Formula; Symmetry; Method; Result
Ti4VSe8; C2/m, monoclinic; HSE; calculated least direct gap 0.20 eV
K3CdCl5; I4/mcm; HSE; "calculated least direct gap 4.78 eV; calculated band gap with spin-orbit coupling 4.71 eV"
C13H9ClCu2N4; P-1, triclinic; r2SCAN+rVV10; calculated least direct gap 1.60 eV
CsVO2(SeO3); P21, monoclinic; HSE; "calculated least direct gap 4.53 eV; calculated band gap with spin-orbit coupling 4.50 eV"
MgCdS2; P-4m2, tetragonal; HSE; "calculated least direct gap 3.15 eV; calculated band gap with spin-orbit coupling 3.13 eV"
Cs4Os2OCl10; Pbca; r2SCAN+rVV10; "calculated least direct gap 1.03 eV; calculated band gap with spin-orbit coupling 0.69 eV"
HgAsBr; P21/m, monoclinic; HSE; "calculated least direct gap 1.99 eV; calculated band gap with spin-orbit coupling 1.79 eV; calculated least direct gap with spin-orbit coupling 1.98 eV"
BaSiF6; Fm-3m, cubic; HSE; "calculated least direct gap 9.05 eV; calculated band gap with spin-orbit coupling 9.04 eV"
C6H12N4O6; P21/c, monoclinic; HSE; "calculated least direct gap 3.93 eV; calculated band gap with spin-orbit coupling 3.93 eV"
Ta2MoO6; P42/mnm, tetragonal; HSE; calculated least direct gap 1.25 eV
RbTlPbF6; P312, trigonal; HSE; "calculated least direct gap 4.67 eV; calculated band gap with spin-orbit coupling 4.57 eV; calculated least direct gap with spin-orbit coupling 4.57 eV"
macedonite (PbTiO3); -; HSE; "calculated least direct gap 3.98 eV; calculated band gap with spin-orbit coupling 3.04 eV; calculated least direct gap with spin-orbit coupling 3.71 eV"
C26H30N4S4; P-1, triclinic; HSE; "calculated least direct gap 2.60 eV; calculated band gap with spin-orbit coupling 2.60 eV"
RbInThCl6; P-31c, trigonal; HSE; "calculated least direct gap 4.19 eV; calculated band gap with spin-orbit coupling 4.18 eV; calculated least direct gap with spin-orbit coupling 4.18 eV"
Na2ZnCl2F2; C2/m, monoclinic; r²SCAN; calculated least direct gap 5.21 eV
K2NaCaCl5; Cmc21; HSE; "calculated least direct gap 6.42 eV; calculated band gap with spin-orbit coupling 6.38 eV"